DFT results

- tetragonal TiRh2Cu (P4/mmm, #123): the RPA on formation and cohesion (on r2SCAN's orbitals) atomisation energy per atom within the random phase approximation (RPA) 5.31 eV per atom
- FeCo6 (C2/m): the RPA on formation and cohesion (on r2SCAN's orbitals) atomisation energy per atom within the random phase approximation (RPA) 4.23 eV per atom
- C14 ZrAl2: the RPA on formation and cohesion (on r2SCAN's orbitals) atomisation energy per atom within the random phase approximation (RPA) 4.70 eV per atom
- monoclinic Zr4N3 (C2/m, #12): the RPA on formation and cohesion (on r2SCAN's orbitals) atomisation energy per atom within the random phase approximation (RPA) 7.07 eV per atom
- δ-TiN: the RPA on formation and cohesion (on r2SCAN's orbitals) atomisation energy per atom within the random phase approximation (RPA) 6.45 eV per atom; vs experiment: cohesive energy = 6.6 eV per atom (NaCl type)
- Zr2TiC2 (C2/m): the RPA on formation and cohesion (on r2SCAN's orbitals) atomisation energy per atom within the random phase approximation (RPA) 6.95 eV per atom